Calculated properties

Q: What does rVV10 give for InGaSe3 (space group P21/m)?
A: The mean interlayer distance is 5.114 Å.

Task: estimate the r²SCAN result for the (100) surface plane of tantalum aluminum silicide (Ta4AlSi) (space group No. 97) (6.2 Å film).
Answer: mean distance to the closest neighbouring atom 2.574 Å, extent of the slab's atomic coordinates along the surface normal 4.368 Å and minimum interatomic distance 2.544 Å

Q: What does GGA-PBEsol give for a (10-10)-oriented slab of Ca2MgRh3 intermetallic (about 10 Å thick (on the ordered crystal's own axes), with Ba for the outermost Ca)?
A: The mean distance to the closest neighbouring atom is 2.732 Å, the distance between the outermost atomic planes is 8.857 Å and the substituent–host NN distance in the slab is 3.060 Å.

Q: What does r2SCAN+SOC give for the (110) surface plane of Ti2NbRh3 intermetallic (space group No. 123) (6.2 Å film)?
A: The electronic density of states near the Fermi level (within about 0.2 eV) is 0.786 states/eV per atom.